Within r2SCAN+rVV10, monoclinic BaV₂F₁₂(001) (space group C2) (top layer F, then F and F) is found to have an E_surf of 0.1 J/m².

orthorhombic RbBaMnO₄(101) (space group Pnma) (top layer 2 O, then Rb) was studied in r2SCAN+U, where its E_surf equals 0.5 J/m².

Within r2SCAN, monoclinic SrZnTi₂O₆(001) (space group C2/c) (top layer half a plane of O, then half a plane of O, Ti, O, SrZn, O, Ti, 2 O, 2 O and Ti) is found to have an E_surf of 0.8 J/m².

The (100) surface of celestine (SrSO4) (space group Pnma) (ending in O over Sr) was studied in r2SCAN, where its E_surf equals 0.7 J/m².